{"compound": "AlSiCN", "space_group": "P3m1", "system": "-1.6% uniaxial strain along [11-20]", "method": "PBEsol on HSE06 bands + spin-orbit coupling", "remark": "doubtful", "average μ_h normal to the stress axis at 300 K [cm² V⁻¹ s⁻¹]": 56.54}